DFT results

Crystal	Space group	System	Theory	Atomic volume [A^3/atom]
Ge1 S2 Si1 Zr2	P-4m2	(001) biaxial strain, ε = +0.8%	PET-OMat-S (machine-learned potential)	17.7
In4 S1 Se2 Te1	Fmm2	-	GGA-PBE	30.1